Simulation summary

One H2 molecule in SnO₂ (amorphous) (at one cell's bottleneck, in a ring of 4 Sn and 4 O atoms, centred 1.57 Å from the nearest atom of the undisturbed glass, closest contact H to O 1.82 Å) was studied in r²SCAN+rVV10 (remark: a learned potential made the glass; bonds of the glass change; for the intact gas, which may also react with the glass), where its distance covered in the barrier-crossing hop equals 3.5 Å, its maximum displacement of any glass atom between the initial and final states of the hop equals 0.5 Å, its single-hop migration barrier from the shallower site (coarser settings) equals 0.99 eV and its migration energy Em for that individual jump from its deeper side, computed with coarser settings equals 1.76 eV.
Within r²SCAN+rVV10, one H2O molecule in Hf₂Si₂O₅N₂ (amorphous) (at one cell's bottleneck, in a ring of 2 Hf, 4 Si, 1 N and 5 O atoms, centred 1.72 Å from the nearest atom of the undisturbed glass, closest contact H to O 1.38 Å) (remark: a learned potential made the glass; for the intact gas, which may also react with the glass) is found to have a distance covered in the barrier-crossing hop of 3.4 Å, a maximum displacement of any glass atom between the initial and final states of the hop of 0.6 Å, a single-hop migration barrier from the shallower site (coarser settings) of 0.41 eV and a migration energy Em for that individual jump from its deeper side, computed with coarser settings of 1.83 eV.
One Cl2 molecule in GeS₂ (amorphous) (at the bottleneck of one simulation cell, centered 2.57 Å from the nearest atom of the unperturbed glass, shortest guest–host contact Cl···S 2.83 Å) was studied in r²SCAN+rVV10 (remark: a learned potential made the glass; for the intact gas, which may also react with the glass), where its distance covered in the barrier-crossing hop equals 1.0 Å, its maximum displacement of any glass atom between the initial and final states of the hop equals 0.5 Å, its single-hop migration barrier from the shallower site (coarser settings) equals 0.38 eV and its migration energy Em for that individual jump from its deeper side, computed with coarser settings equals 0.43 eV.
Within r²SCAN+rVV10, one H2O molecule in TiSi₂O₆ (amorphous) (at one cell's bottleneck, in a ring of 3 Ti, 6 Si and 9 O atoms, centred 2.05 Å from the nearest atom of the undisturbed glass, closest contact H to O 1.85 Å) (remark: a learned potential made the glass; bonds of the glass change; a lower path may be missing) is found to have a distance covered in the barrier-crossing hop of 2.8 Å, a maximum displacement of any glass atom between the initial and final states of the hop of 1.5 Å, a single-hop migration barrier from the shallower site (coarser settings) of 0.81 eV and a migration energy Em for that individual jump from its deeper side, computed with coarser settings of 0.94 eV.
Within r²SCAN+rVV10, one Ar atom in HfAl₂O₅ (amorphous) (at one cell's bottleneck, in a ring of 4 Al, 2 Hf and 6 O atoms, centred 1.37 Å from the nearest atom of the undisturbed glass, closest contact Ar to Al 2.30 Å) (remark: a learned potential made the glass; bonds of the glass change; the top is approximate, as no saddle converged) is found to have a distance covered in the barrier-crossing hop of 4.2 Å, a maximum displacement of any glass atom between the initial and final states of the hop of 1.3 Å, a single-hop migration barrier from the shallower site (coarser settings) of 2.74 eV and a migration energy Em for that individual jump from its deeper side, computed with coarser settings of 3.23 eV.
One He atom in MgAl₂O₄ (amorphous) (at one cell's bottleneck, in a ring of 2 Al, 2 Mg and 4 O atoms, centred 1.87 Å from the nearest atom of the undisturbed glass, closest contact He to Al 2.05 Å) was studied in r²SCAN+rVV10 (remark: a learned potential made the glass), where its distance covered in the barrier-crossing hop equals 4.0 Å, its maximum displacement of any glass atom between the initial and final states of the hop equals 0.1 Å, its single-hop migration barrier from the shallower site (coarser settings) equals 0.54 eV and its migration energy Em for that individual jump from its deeper side, computed with coarser settings equals 1.18 eV.
Within r²SCAN+rVV10, one Ne atom in amorphous Ga2O3 (at one cell's bottleneck, in a ring of 6 Ga and 6 O atoms, centred 0.73 Å from the nearest atom of the undisturbed glass, closest contact Ne to Ga 2.31 Å) (remark: a learned potential made the glass; bonds of the glass change; the barrier is only a lower bound for its path; one of the path's saddles is unconfirmed, so the barrier may be too low; a lower path may be missing) is found to have a distance covered in the barrier-crossing hop of 2.0 Å, a maximum displacement of any glass atom between the initial and final states of the hop of 0.8 Å, a single-hop migration barrier from the shallower site (coarser settings) of 0.03 eV and a migration energy Em for that individual jump from its deeper side, computed with coarser settings of 0.40 eV.
One He atom in Y₂Si₂O₇ (amorphous) (at one cell's bottleneck, in a ring of 3 Y, 1 Si and 4 O atoms, centred 1.77 Å from the nearest atom of the undisturbed glass, closest contact He to O 2.12 Å) was studied in r²SCAN+rVV10 (remark: a learned potential made the glass; bonds of the glass change), where its distance covered in the barrier-crossing hop equals 4.5 Å, its maximum displacement of any glass atom between the initial and final states of the hop equals 0.2 Å, its single-hop migration barrier from the shallower site (coarser settings) equals 0.63 eV and its migration energy Em for that individual jump from its deeper side, computed with coarser settings equals 0.82 eV.
One HF molecule in amorphous GeO2 (at one cell's bottleneck, in a ring of 11 Ge and 11 O atoms, centred 2.02 Å from the nearest atom of the undisturbed glass, closest contact H to O 1.41 Å) was studied in r²SCAN+rVV10 (remark: a learned potential made the glass), where its distance covered in the barrier-crossing hop equals 2.5 Å, its maximum displacement of any glass atom between the initial and final states of the hop equals 0.9 Å, its single-hop migration barrier from the shallower site (coarser settings) equals 0.33 eV and its migration energy Em for that individual jump from its deeper side, computed with coarser settings equals 0.43 eV.
Within r²SCAN+rVV10, one He atom in amorphous As2Se3 (at one cell's bottleneck, centred 2.32 Å from the nearest atom of the undisturbed glass, closest contact He to As 2.68 Å) (remark: a learned potential made the glass) is found to have a distance covered in the barrier-crossing hop of 4.7 Å, a maximum displacement of any glass atom between the initial and final states of the hop of 0.4 Å, a single-hop migration barrier from the shallower site (coarser settings) of 0.10 eV and a migration energy Em for that individual jump from its deeper side, computed with coarser settings of 0.44 eV.
Within r²SCAN+rVV10, one HF molecule in normal-density amorphous SiO₂ generated by bond switching (at one cell's bottleneck, in a ring of 7 Si and 7 O atoms, centred 2.41 Å from the nearest atom of the undisturbed glass, closest contact H to O 1.66 Å) (remark: the glass is a bond-switching model) is found to have a distance covered in the barrier-crossing hop of 2.6 Å, a maximum displacement of any glass atom between the initial and final states of the hop of 0.1 Å, a single-hop migration barrier from the shallower site (coarser settings) of 0.06 eV and a migration energy Em for that individual jump from its deeper side, computed with coarser settings of 0.18 eV.